Computed values

trigonal Hg2AsCl (P3m1, no. 156) was studied in SevenNet-0 (machine-learned potential), where its volume per atom equals 27.5 Å³/atom.